Calculated properties

Hf2NiCu3Al2 [P3m1, #156] was studied in vdW-DF, where its DOS within ~0.2 eV of EF equals 0.411 states/eV per atom. A slab model of the (100) surface of Ta4N5 (about 14 Å thick, with carbon in place of the outermost nitrogen) was studied in r2SCAN, where its DOS within ~0.2 eV of EF equals 0.285 states/eV per atom. Within HSE06, a (1 1 0)-oriented surface of Sc2ZrCo3 [P4/mmm, #123] (8.8-Å-thick slab) is found to have a DOS within ~0.2 eV of EF of 0.446 states/eV per atom, a spin polarization near EF of 11.52 % and a largest local spin magnetic moment μ_spin of 1.693 Bohr magnetons. PdAu4Al [Amm2, #38] was studied in r2SCAN, where its DOS within ~0.2 eV of EF equals 0.328 states/eV per atom. A (0 1 0)-oriented surface of Ta2Se3 [P2_1/m, #11] (6.7-Å-thick slab) was studied in HSE12, where its DOS within ~0.2 eV of EF equals 0.160 states/eV per atom. Within HSE06, a (1 1 0)-oriented surface of TaRh2Al [P4/mmm, #123] (6.1-Å-thick slab) (remark: doubtful) is found to have a DOS within ~0.2 eV of EF of 0.444 states/eV per atom. A slab model of the (001) surface of Sc3Se (about 8 Å thick, with indium in place of the outermost scandium) was studied in HSE06, where its DOS within ~0.2 eV of EF equals 0.519 states/eV per atom. Within PBEsol, a (1 0 0)-oriented surface of HfTiSi4 [Pmma, #51] (9.0-Å-thick slab) is found to have a DOS within ~0.2 eV of EF of 0.363 states/eV per atom. Within PBEsol, a (110) film of OsAl (about 11 Å thick, with Fe for the outermost Os) is found to have a DOS within ~0.2 eV of EF of 0.844 states/eV per atom, a spin polarization near EF of -30.37 % and a largest local spin magnetic moment μ_spin of 2.335 Bohr magnetons. Ca2AgGaN [P21/m] was studied in HSE06, where its DOS within ~0.2 eV of EF equals 0.251 states/eV per atom. The (100) surface of La2PdZn [P21/m] (11.1 Å film) was studied in r2SCAN, where its DOS within ~0.2 eV of EF equals 1.068 states/eV per atom. A (110) film of ScPtAgIn (about 12 Å thick, with Au for the outermost Ag) was studied in r2SCAN (remark: doubtful), where its DOS within ~0.2 eV of EF equals 0.476 states/eV per atom. A (1 1 0)-oriented surface of AgCu4Zn5 [P4/mmm, #123] (8.1-Å-thick slab) was studied in LDA (remark: doubtful), where its DOS within ~0.2 eV of EF equals 0.263 states/eV per atom. A (1 1 1)-oriented surface of Sc6Si2C [Fm-3m, #225] (10.0-Å-thick slab) was studied in HSE12s, where its DOS within ~0.2 eV of EF equals 0.735 states/eV per atom. A (1 1 0)-oriented surface of TaAu5 [P4/mmm, #123] (6.2-Å-thick slab) was studied in LDA, where its DOS within ~0.2 eV of EF equals 0.573 states/eV per atom. Within PBEsol, a slab model of the (001) surface of MoNiB2 (about 13 Å thick, orientation given in the ordered crystal's axes, with platinum in place of the outermost nickel) is found to have a DOS within ~0.2 eV of EF of 0.387 states/eV per atom. HfPt8 [I4/mmm, #139] was studied in r2SCAN, where its DOS within ~0.2 eV of EF equals 0.878 states/eV per atom. A (10-10)-oriented surface of Zr3C2N [P-3m1, #164] (5.7-Å-thick slab) was studied in HSE06, where its DOS within ~0.2 eV of EF equals 0.451 states/eV per atom. A (1 1 0)-oriented surface of NbIr5Ga4 [P4/mmm, #123] (8.3-Å-thick slab) was studied in r2SCAN (remark: doubtful), where its DOS within ~0.2 eV of EF equals 0.565 states/eV per atom. Within HSE06, the (11-20) surface of Au3Ag3In2 [P3m1] (4.4 Å film) (remark: doubtful) is found to have a DOS within ~0.2 eV of EF of 0.345 states/eV per atom. Co5Pd [P-3m1, #164] was studied in LDA, where its DOS within ~0.2 eV of EF equals 1.162 states/eV per atom, its spin polarization near EF equals -70.62 % and its largest local spin magnetic moment μ_spin equals 1.702 Bohr magnetons. A (1 1 1)-oriented surface of La2NiGa6 [Fm-3m, #225] (10.2-Å-thick slab) was studied in r2SCAN, where its DOS within ~0.2 eV of EF equals 0.515 states/eV per atom. Within PBEsol, a freestanding sheet of HfCrS2Te2 [P2/m, #10] (2-layer-thick film) is found to have a DOS within ~0.2 eV of EF of 0.382 states/eV per atom, a spin polarization near EF of 54.99 % and a largest local spin magnetic moment μ_spin of 2.973 Bohr magnetons. Within r²SCAN+SOC, Nb4Pt [Fmmm] is found to have a DOS within ~0.2 eV of EF of 1.037 states/eV per atom. A (1 1 0)-oriented surface of MgLaYAg [P4mm, #99] (10.6-Å-thick slab) was studied in MS-PBEl, where its DOS within ~0.2 eV of EF equals 1.030 states/eV per atom. Within optB88-vdW, a (10-10) film of MgSc2B6 (about 14 Å thick ({11-20} on the underlying hexagonal axes), with Zr for the outermost Sc) is found to have a DOS within ~0.2 eV of EF of 0.297 states/eV per atom. The (100) surface of LaHf2Ir2 [I4/mmm] (4.5 Å film) was studied in HSE06, where its DOS within ~0.2 eV of EF equals 0.813 states/eV per atom. Within mBEEF, a (1 1 0)-oriented surface of Zr3Zn4In2 [C2/m, #12] (7.9-Å-thick slab) is found to have a DOS within ~0.2 eV of EF of 0.834 states/eV per atom. MgHf2Ir3 [P4/mmm, #123] was studied in mBEEF (remark: doubtful), where its DOS within ~0.2 eV of EF equals 0.420 states/eV per atom. Within HSEsol, a (10-11)-oriented surface of Fe5Al2 [R-3m, #166] (10.2-Å-thick slab) is found to have a DOS within ~0.2 eV of EF of 0.300 states/eV per atom, a spin polarization near EF of -15.16 % and a largest local spin magnetic moment μ_spin of 3.224 Bohr magnetons. Within LDA, a (0 0 1)-oriented surface of Y3Sc2 [C2/c, #15] (12.4-Å-thick slab) is found to have a DOS within ~0.2 eV of EF of 2.050 states/eV per atom. HfTi2N2 [Immm, #71] was studied in HSE12s+SOC, where its DOS within ~0.2 eV of EF equals 0.319 states/eV per atom.